Computed values

1. FeNi2Zn (Pmmm), (1 1 0) facet, 6.1 Å thin film: PBEsol surface energy 2.0 J/m²
2. WMo (Cmmm): LDA density of states within about 0.2 eV of the Fermi level 0.540 states/eV per atom, mean Fermi velocity 7.847 10⁵ m/s